First-principles data

| formula | space group | case | theory | result |
|---|---|---|---|---|
| ZnRh7 | Fm-3m | - | GFN1-xTB (tight binding) | B0 170 GPa |
| NbWGaC | Pm | - | r2SCAN | density 10.84 g cm⁻³; ⟨dNN⟩ 2.289 Å; unit-cell parameter a 5.329 Å; b lattice parameter 3.083 Å; c 6.916 Å; lattice angle β of the conventional cell 104.8 ° |
| Fe2PtCu2Ni2 | C2/m | - | EAM (force field) | B0 159 GPa |
| ordered Mg0.5Zn0.5GaAlO4 | Imm2 | under biaxial strain of -1.5% in the (001) plane, other dimensions fixed | GW (G0W0@r2SCAN) | calculated band gap 6.37 eV |